Calculated properties

At the PBEsol against the same mixture relaxed again level, Cs8Pt [I4/m, #87] (compare: mixture) shows a ΔE vs. competing-phase mixture (PBEsol) of 89 meV per atom.

At the PBEsol against the same mixture relaxed again level, NiGeO3 [P21/c] (compare: mixture) shows a ΔE vs. competing-phase mixture (PBEsol) of 64 meV per atom.